{"formula": "H-covered diamond (110) surface", "case": "neutral S atom on C's site, slab model with a 1.07 nm² lateral cell", "xc": "r2SCAN+rVV10", "remark": "this method missed its lab check; a carrier lies partly on the slab's underside; its electronic state is in doubt; the reference's carrier lies at the surface, so it depends on that one's depth", "segregation energy to the first atomic layer from the fifth (negative values favor segregation) [eV]": -6.02, "seg. energy (5th → 3rd atomic plane, negative if the 3rd is preferred) [eV]": -0.47, "segregation energy E(L4) − E(L5) [eV]": -0.08}
{"formula": "clean AlN(11-20) surface", "case": "neutral Sb atom on N's site, simulation box cross-sectional area: 1.07 nm2", "xc": "r2SCAN+rVV10", "remark": "this method missed its lab check; includes a rearrangement of the surface", "ΔE_seg from layer 5 to the surface layer (negative = favourable) [eV]": -7.61, "segregation energy from the fifth atomic layer to the second atomic layer (negative if favourable) [eV]": -1.72, "E_seg,5→3 (negative if favorable) [eV]": -0.68, "segregation energy from the fifth atomic layer to the fourth atomic layer (negative if favourable) [eV]": -0.12}
{"formula": "H-terminated 4H-SiC(11-20)", "case": "neutral P atom on C's site, simulation box cross-sectional area: 1.07 nm2", "xc": "r2SCAN+rVV10", "remark": "this method missed its lab check", "ΔE_seg from layer 5 to the surface layer (negative = favourable) [eV]": -1.09, "segregation energy from the fifth atomic layer to the second atomic layer (negative if favourable) [eV]": -0.35, "E_seg,5→3 (negative if favorable) [eV]": -0.06, "segregation energy from the fifth atomic layer to the fourth atomic layer (negative if favourable) [eV]": -0.03, "segregation energy from the fifth atomic layer to the top atomic layer, with that site's H gone to the gas as ½ H2 (negative if favourable) [eV]": -2.62}
{"formula": "H-covered diamond (110) surface", "case": "neutral Sn atom on C's site, slab model with a 1.07 nm² lateral cell", "xc": "RPBE//r2SCAN+rVV10", "remark": "r2SCAN+rVV10 missed its lab check; includes a rearrangement of the surface", "segregation energy to the first atomic layer from the fifth (negative values favor segregation) [eV]": -7.62, "E_seg (atomic layer 5 → 2, negative = favorable) [eV]": -2.89, "seg. energy (5th → 3rd atomic plane, negative if the 3rd is preferred) [eV]": -0.67, "segregation energy E(L4) − E(L5) [eV]": -0.14}